Computed values

Formula & Space group & Case & Theory & Result & lab value \\
\hline
CoAgCu2 & R-3m & - & rSCAN & net spin moment 0.46 μ_B/atom & - \\
hexagonal lanthanum(III) oxide & P-3m1 & - & DFT-PBE & direction-averaged optical dielectric constant 4.792; zero-frequency electronic refractive index (directional average) 2.189; refractive index difference n_e − n_o -0.018 & electronic permittivity 4 (from refractive index squared), refractive index 2.03 (at 589 nm, only one index listed) \\
Sc3V3Tl2C2 & P-4m2 & biaxially strained by +1% in the (110) plane & PET-OMat-S (machine-learned potential) & total energy per atom referenced to zero strain 2.320 meV per atom; average in-plane stress (tensile positive) 2.257 GPa & - \\
RbNaPb2Cl6 & P4/mmm & at 3 GPa & DFT (LDA) & atomic volume 30.3 Å^3/atom & - \\